First-principles data

hafnium iron germanide (HfFe6Ge6) (space group P6/mmm), (10-10)-plane biaxial strain: -2.4%, cell clamped out of plane
functional: SCAN
magnetic moment: 0.94 Bohr magnetons per atom